Q: What does harmonic transition-state theory on optB88-vdW//rev-vdW-DF2 give for the reaction Rh(MeCp)(chd)* → Rh(chd)* + (MeCp)* on Rh(111) precovered with 7.6 CO per nm² (1.57 nm² cell, chd: 1,3-cyclohexadiene) (remark: the same calculation in rev-vdW-DF2 missed its lab check on clean surfaces' barriers; any barrier to entering the layer is left out; the saddle is mainly another motion than the bond's breaking; may be too fast, as any rise to the separated fragments isn't counted)?
A: The log10(sr) at 300 °C, with sr the reactive sticking coefficient without blocking by the layer is 0.0.

Q: What does harmonic transition-state theory on rev-vdW-DF2 give for the reaction Ir(MeCp)(chd)* → Ir(cyclo[C(CH2)CHCHCHCH])(chd)* + H* on Ir(211) precovered with 7.7 NH per nm² (1.82 nm² cell, chd: 1,3-cyclohexadiene) (remark: this method missed its lab check on clean surfaces' barriers; may be too fast, as any rise to the separated fragments isn't counted)?
A: The log10(sr) at 300 °C, with sr the reactive sticking coefficient without blocking by the layer is -0.1.

Q: What does harmonic transition-state theory on rev-vdW-DF2 give for the reaction SiF3N(CH3)2* → N(CH3)2* + SiF3* on Si-terminated PtSi(011) (axes b < a < c) (remark: this method missed its lab check on barriers)?
A: The log10 of the reaction probability per incident gas molecule at 300 °C is -1.9.

Task: estimate the harmonic transition-state theory on rev-vdW-DF2 result for SiH₂Cl₂* → SiHCl₂* + H* on NiSi(111) (Ni/Si-terminated) with 1.9 nm⁻² of preadsorbed N,N'-dimethylacetamidinate (1.54 nm² cell, Me-amd: N,N'-dimethylacetamidinate) (remark: this method missed its lab check on clean surfaces' barriers; the barrier may be too high, as the path starts above the reactants' lowest state; the layer rearranges into a higher form than its reference, and a lower one may exist; the search may have missed a lower arrangement of the layer; the saddle is mainly another motion than the bond's breaking).
Answer: log10(sr) at 300 °C, with sr the reactive sticking coefficient without blocking by the layer -2.8

Task: estimate the harmonic transition-state theory on r2SCAN+rVV10//rev-vdW-DF2 result for the dissociation of adsorbed (CH₃)₃CNH₂ into adsorbed CH₃C(CH₂)(CH₃)NH₂ and H on NH-precovered Ru(0001) (7.9 NH per nm²) (1.02 nm² surface supercell) (remark: the same calculation in rev-vdW-DF2 missed its lab check on clean surfaces' barriers; any barrier to entering the layer is left out; may be too fast, as any rise to the separated fragments isn't counted).
Answer: log10(sr) at 300 °C, with sr the reactive sticking coefficient without blocking by the layer -1.9

Task: estimate the harmonic transition-state theory on r2SCAN+rVV10//rev-vdW-DF2 result for Si₃H₈(a) → SiH₃SiHSiH₃(a) + H(a) on Si-terminated NbSi₂(101̄2) predosed to a coverage of 5.2 I atoms/nm² (1.53 nm² surface supercell) (remark: the same calculation in rev-vdW-DF2 missed its lab check on clean surfaces' barriers; the layer rearranges into a higher form than its reference, and a lower one may exist; any barrier to entering the layer is left out).
Answer: log10(sr) at 300 °C, with sr the reactive sticking coefficient without blocking by the layer -4.1

Task: estimate the harmonic transition-state theory on RPBE//rev-vdW-DF2 result for the reaction SiH₃Cl* → SiH₃* + Cl* on Si-terminated CoSi₂(111) precovered with 3.4 (EtCp) per nm² (1.49 nm² surface supercell) (remark: the layer has a lower arrangement that the search missed; no saddle, and the path may rise further).
Answer: log10(sr) at 300 °C, with sr the reactive sticking coefficient without blocking by the layer -28.5

Q: What does harmonic transition-state theory on optB88-vdW//rev-vdW-DF2 give for the reaction Ti(N(CH3)2)2Cl2* → Ti(N(CH3)2)Cl2* + N(CH3)2* on Si-terminated C54-TiSi2(111) precovered with 5.1 I per nm² (1.36 nm² surface supercell) (remark: the same calculation in rev-vdW-DF2 missed its lab check on clean surfaces' barriers; the surface itself rearranges; any barrier to entering the layer is left out; only an estimate, as no saddle converged; may be too fast, as any rise to the separated fragments isn't counted)?
A: The log10(sr) at 300 °C, with sr the reactive sticking coefficient without blocking by the layer is -7.9.

Task: estimate the harmonic transition-state theory on optB88-vdW//rev-vdW-DF2 result for Ta(CH₃)₃Cl₂(ads) → Ta(CH₃)₂Cl₂(ads) + CH₃(ads) on Al₃Ta(110) (Al termination, H precoverage 17.2 nm⁻²) (1.4 nm² surface supercell) (remark: the same calculation in rev-vdW-DF2 missed its lab check on clean surfaces' barriers; the surface itself rearranges; the layer rearranges into a higher form than its reference, and a lower one may exist; the search may have missed a lower arrangement of the layer; may include a further rebuilding of the surface; any barrier to entering the layer is left out; only an estimate, as no saddle converged; may be too fast, as any rise to the separated fragments isn't counted; DFT didn't follow the whole path).
Answer: log10(sr) at 300 °C, with sr the reactive sticking coefficient without blocking by the layer -8.6

Task: estimate the harmonic transition-state theory on optB88-vdW//rev-vdW-DF2 result for the reaction RhF6* → RhF5* + F* on Si-terminated MnP-type RhSi(011) (axes b < a < c) precovered with 3.8 N(CH3)2 per nm² (1.58 nm² cell) (remark: the same calculation in rev-vdW-DF2 missed its lab check on clean surfaces' barriers; the layer rearranges into a higher form than its reference, and a lower one may exist; any barrier to entering the layer is left out; may be too fast, as any rise to the separated fragments isn't counted).
Answer: log10(sr) at 300 °C, with sr the reactive sticking coefficient without blocking by the layer 0.0

Task: estimate the harmonic transition-state theory on RPBE//rev-vdW-DF2 result for Al(C₂H₅)₃* ⟶ Al(C₂H₅)₂* + C₂H₅* on Al/Sc-terminated Al₃Sc(111) with a N(CH₃)₂ areal density of 3.4 per nm² (1.16 nm² surface supercell) (remark: the layer rearranges into a higher form than its reference, and a lower one may exist; any barrier to entering the layer is left out; may be too fast, as any rise to the separated fragments isn't counted).
Answer: log10(sr) at 300 °C, with sr the reactive sticking coefficient without blocking by the layer -32.8

Q: What does harmonic transition-state theory on RPBE//rev-vdW-DF2 give for the reaction IrCl3* → IrCl2* + Cl* on Si-terminated IrSi(011) (axes b < a < c) precovered with 19.1 Ir per nm² (1.57 nm² cell) (remark: the surface itself rearranges; may be too fast, as any rise to the separated fragments isn't counted)?
A: The log10 of the reaction probability per incident gas molecule at 300 °C is 0.0.

Q: What does harmonic transition-state theory on optB88-vdW//rev-vdW-DF2 give for the decomposition of SiH₃Cl* to SiH₃* + Cl* over silicon-terminated tetragonal WSi₂(112) with preadsorbed bromine (6.4 atoms/nm²) (1.24 nm² surface supercell) (remark: the same calculation in rev-vdW-DF2 missed its lab check on clean surfaces' barriers; the layer has a lower arrangement that the search missed; the surface itself rearranges; the layer rearranges into a higher form than its reference, and a lower one may exist)?
A: The log10(sr) at 300 °C, with sr the reactive sticking coefficient without blocking by the layer is -16.2.

Q: What does harmonic transition-state theory on RPBE//rev-vdW-DF2 give for Co(CO)₃(NO)* ⟶ Co(CO)₃* + NO* on Al/Co-terminated CoAl(110) with a CH₃ areal density of 4.4 per nm² (0.91 nm² surface supercell) (remark: the barrier may be too high, as the path starts above the reactants' lowest state; the saddle has no imaginary mode on a rigid slab; the layer rearranges into a higher form than its reference, and a lower one may exist; may be too fast, as any rise to the separated fragments isn't counted)?
A: The log10(sr) at 300 °C, with sr the reactive sticking coefficient without blocking by the layer is -8.3.

Task: estimate the harmonic transition-state theory on rev-vdW-DF2 result for SiH₃CH₃* dissociation to SiH₂CH₃* + H* on the (112) face of Si-terminated tetragonal MoSi₂ carrying 1.8 C₆H₆ per nm² (1.65 nm² surface supercell) (remark: this method missed its lab check on clean surfaces' barriers; any barrier to entering the layer is left out).
Answer: log10(sr) at 300 °C, with sr the reactive sticking coefficient without blocking by the layer -4.3

Q: What does harmonic transition-state theory on rev-vdW-DF2 give for the reaction Co(iPr-amd)2* → Co(CH3CH(CH2)NC(CH3)NCH(CH3)CH3)(iPr-amd)* + H* on Co/Si-terminated CoSi(100) precovered with 10.2 H per nm² (1.56 nm² cell, iPr-amd: N,N'-diisopropylacetamidinate) (remark: this method missed its lab check on clean surfaces' barriers; may be too fast, as any rise to the separated fragments isn't counted)?
A: The log10(sr) at 300 °C, with sr the reactive sticking coefficient without blocking by the layer is 0.0.

Task: estimate the harmonic transition-state theory on r2SCAN+rVV10//rev-vdW-DF2 result for the bond-breaking step (CH₃)₂NNH₂* → CH₃N(CH₂)NH₂* + H* on bromine-precovered molybdenum (110), 5.3 Br nm⁻² (1.12 nm² surface supercell) (remark: the same calculation in rev-vdW-DF2 missed its lab check on clean surfaces' barriers; any barrier to entering the layer is left out; may be too fast, as any rise to the separated fragments isn't counted).
Answer: log10(sr) at 300 °C, with sr the reactive sticking coefficient without blocking by the layer 0.0

Task: estimate the harmonic transition-state theory on r2SCAN+rVV10//rev-vdW-DF2 result for the reaction Cu(iPr-amd)* → Cu* + iPr-amd* on Al-terminated θ-CuAl2(001) precovered with 16.4 H per nm² (1.83 nm² cell, iPr-amd: N,N'-diisopropylacetamidinate) (remark: the same calculation in rev-vdW-DF2 missed its lab check on clean surfaces' barriers; the surface itself rearranges; the layer rearranges into a higher form than its reference, and a lower one may exist; may include a further rebuilding of the surface; the barrier may be far too high, as the top wasn't joined to the reactant; any barrier to entering the layer is left out; no saddle, as the path falls straight to the products; may be too fast, as any rise to the separated fragments isn't counted).
Answer: log10(sr) at 300 °C, with sr the reactive sticking coefficient without blocking by the layer 0.0

Q: What does harmonic transition-state theory on r2SCAN+rVV10//rev-vdW-DF2 give for the reaction Ru(acac)3* → Ru(CH3C(O)CC(CH3)O)(acac)2* + H* on Al-terminated RuAl(100) precovered with 11.2 H per nm² (1.61 nm² cell, acac: acetylacetonate) (remark: the same calculation in rev-vdW-DF2 missed its lab check on clean surfaces' barriers; the barrier may be far too high, as the path may not begin at the reactant's lowest pose; any barrier to entering the layer is left out; may be too fast, as any rise to the separated fragments isn't counted)?
A: The log10(sr) at 300 °C, with sr the reactive sticking coefficient without blocking by the layer is 0.0.

Q: What does harmonic transition-state theory on rev-vdW-DF2 give for the reaction Al(CH3)3* → Al(CH3)2* + CH3* on Al/Ni-terminated NiAl(110) precovered with 2.4 dmap per nm² (1.64 nm² cell, dmap: 1-dimethylamino-2-propoxide) (remark: this method missed its lab check on clean surfaces' barriers; the layer has a lower arrangement that the search missed; the saddle has no imaginary mode on a rigid slab; any barrier to entering the layer is left out)?
A: The log10(sr) at 300 °C, with sr the reactive sticking coefficient without blocking by the layer is -6.1.